DFT results

With AFQMC on cohesion (with the RPA's size correction), we obtain for 3R-copper aluminum dioxide an auxiliary-field QMC cohesive energy E_coh of 5.53 eV atom⁻¹ and a fraction of the cohesive energy due to electron correlation of 37 %.